Computed values

formula; symmetry; system; theory; remark; result
Os2Al3; No. 139; freestanding 1.06-nm-diameter nanowire oriented along the [100] direction, 20-atom Al12Os8 repeat unit, axial transport at 300 K; r²SCAN; "not checked against measurements; magnetic here, unlike the bulk, perhaps spuriously; functionals differ widely on its moments"; "ballistic quantum conductance at ΔEF = -0.2 eV 7.89 G₀; ballistic quantum conductance at ΔEF = -0.1 eV 7.73 G₀; ballistic quantum conductance at ΔEF = +0.1 eV 8.15 G₀; ballistic quantum conductance at ΔEF = +0.2 eV 8.36 G₀"
Pd2Al3; No. 164; freestanding 0.44-nm-diameter nanowire oriented along the [10-10] direction, 7-atom Al4Pd3 repeat unit, axial transport at 300 K; PBEsol + non-self-consistent spin-orbit coupling on rescaled r2SCAN geometries; "not checked against measurements; partly reconstructed from the ideal cut; very sensitive to the Fermi level; run without spin, though it may be magnetic"; "ballistic conductance 1.10 G₀; ballistic conductance per unit area 0.561 ×10¹⁵ S/m²; area-normalized ballistic conductance relative to bulk 0.990; bulk-normalized conductivity (CRTA, same τ as bulk) 0.632"
rhenium (Re); No. 194; freestanding 0.74-nm-diameter nanowire oriented along the [2-1-10] direction, 8 atoms per unit cell, T = 300 K, transport along the wire axis; PBEsol + non-self-consistent spin-orbit coupling on rescaled r2SCAN geometries; "not checked against measurements; partly reconstructed from the ideal cut"; "ballistic quantum conductance at ΔEF = -0.2 eV 7.10 G₀; ballistic quantum conductance at ΔEF = -0.1 eV 7.01 G₀; ballistic quantum conductance at ΔEF = +0.1 eV 6.53 G₀; ballistic quantum conductance at ΔEF = +0.2 eV 7.11 G₀"
Mo3Al; No. 223; freestanding 0.56-nm-diameter nanowire oriented along the [100] direction, 8-atom Al2Mo6 repeat unit, axial transport at 300 K; RPBE on rescaled r2SCAN geometries; not checked against measurements; "ballistic conductance 4.17 G₀; ballistic conductance per unit area 1.30 ×10¹⁵ S/m²; area-normalized ballistic conductance relative to bulk 2.30; bulk-normalized conductivity (CRTA, same τ as bulk) 3.21"
Ni; Fm-3m; free-standing 0.73 nm diameter [100] nanowire, 14 atoms per repeat, 300 K, current along the wire; r2SCAN on rescaled PBEsol geometries; "not checked against measurements; a lower magnetic state may have been missed"; "ballistic conductance 6.66 G₀; ballistic conductance per unit area 1.22 ×10¹⁵ S/m²; area-normalized ballistic conductance relative to bulk 0.724; bulk-normalized conductivity (CRTA, same τ as bulk) 0.760; majority-spin ballistic conductance fraction G_maj/(G_maj + G_min) 44 %"